r2SCAN-D4/SMD//B3LYP-D4 with no outer waters predicts that the aqueous conversion of [Sn(C2H3N3)2(H2O)3]²⁺ (roughly square pyramidal, singlet, ligand bound by 2 ring N, protonated at ring N ×2) to [Sn(C2H3N3)2(H2O)2]²⁺ (seesaw, singlet, ligand bound by 2 ring N, protonated at ring N ×2) (balanced by liquid water; ligand, in any protonation state: 1,2,4-triazole) (remark: not checked against measurements) has a standard Gibbs energy change at 25 °C of -6.9 kJ/mol.
r2SCAN+rVV10 predicts that polar o-ZrO2 co-doped on the cation sublattice with Al (3.12%) and V (3.12%) (stress-free, one quasi-random Zr30AlVO64 cell, single domain, axis 1 the long one and 3 along the polarization as counted from fluorite) (remark: not checked against measurements) has a piezoelectric constant d33 of -2.5 pm/V, a piezoelectric constant d31 of -5.9 pm/V, a piezoelectric constant d32 of -2.9 pm/V, a piezoelectric constant d15 of -6.8 pm/V, a piezoelectric constant d24 of 13.3 pm/V and a piezoelectric constant d33,f of a clamped film (along c) of -4.93 pm/V.
r2SCAN+rVV10 predicts that P42/nmc-phase ZrO2 with 3.12% Mg cation substitution, charge-compensated by vacancies on 1.56% of O sites, plus uncompensated vacancies on another 1.56% of O sites (stress-free, one quasi-random Zr31MgO62 cell) has an effective coordination number of Mg of 5.2, a mean bond length of Mg of 2.103 Å, an effective coordination number of Zr of 6.6, a mean bond length of Zr of 2.153 Å, an effective coordination number of O of 3.4 and a mean bond length of O of 2.152 Å.
r2SCAN+rVV10 predicts that one H2O molecule in Si30B8O72 model of borosilicate glass with four B for every 15 Si (at one cell's bottleneck, centred 2.09 Å from the nearest atom of the undisturbed glass, closest contact H to O 1.78 Å, at the transition state) (remark: the glass is a bond-switching model; what the saddle joins is unconfirmed; the barrier is only a lower bound for its path; a lower path may be missing) has a Bader charge of the molecule of 0.01 e, a longest bond length in the molecule of 0.982 Å, a largest displacement of an atom of the glass of 0.82 Å and a strain energy of the glass of 1.52 eV.
r2SCAN+rVV10//rev-vdW-DF2 gives the reaction cyclo[CH2CH2CH2CH2CH2CH2CH2CH]* → cyclo[CH2CH2CH2CH2CH2CH2CHCH]* + H* on Rh(100) (remark: the same calculation in rev-vdW-DF2 missed its lab check) an activation barrier from the adsorbed reactant of 0.20 eV.
r2SCAN + harmonic transition-state theory predicts that interstitial B (B(i)) diffusion in tantalum (Ta) (Im-3m, No. 229) (under 1 bar each of B2H6 and H2, as if the solution stayed dilute and no compound formed) (remark: this method missed its lab check on diffusivities; beyond the dilute limit, so only a formal value) has a log10 of the permeability in atoms/(m s) (100 °C) of 15.9, a log10 of the permeability in atoms/(m s) (400 °C) of 21.2 and a log10 of the permeability in atoms/(m s) (800 °C) of 23.7.
ωB97M-V/SMD//B3LYP-D4 with no outer waters predicts that the binding of the C2H4NO2⁻ anion to [Bi(C2H5NO2)(OH)(H2O)3]²⁺ yielding [Bi(C2H4NO2)2(H2O)3]⁺ + H2O in water (ligand, in any protonation state: glycinate) (remark: this method missed its lab check; the method's mean absolute error on like measurements is 9.3 log units) has a log10 of the binding constant at 25 °C of 13.4 and a standard Gibbs energy of reaction at 25 °C of -76.5 kJ/mol.
HSE06 on r2SCAN geometries predicts that an extra Ni atom in densified amorphous SiO2 (charge +1, Fermi level at mid-gap, mean over cells' lowest sites) (remark: not checked against measurements; the glass is a bond-switching model) has a solution energy (against a free Ni atom) of -2.04 eV.